Hf6Pd16Ga7 (space group Fm-3m), interstitial C; r²SCAN; binding energy of one added C atom: 1.58 eV; volume that one added C atom takes up: -0.8 Å³; change of the cell's net moment with one C atom added: 0.00 μB
CuBe₂InTe₄ (space group I-4); HSE06; calculated band gap: 1.66 eV
SrB2C2 (space group P4/mbm), (201) surface; r²SCAN; ionization energy: 3.57 eV
Hg₂GeSiP₄ (space group I-42m); r2SCAN+rVV10; magnetic moment: 0.00 μB per atom
TaGaAl₂ (space group I-4m2); r²SCAN; shear modulus: 109 GPa; Young's modulus: 262 GPa
TeS (space group Cccm); r2SCAN+rVV10; volume: 26.4 Å³ per atom
Sc7ThN8 (space group P4/mmm), (001) surface; r²SCAN; surface energy: 1.11 J/m²
LiVMoO₆ (space group P-1), (100) face; r²SCAN; surface energy: 0.38 J/m²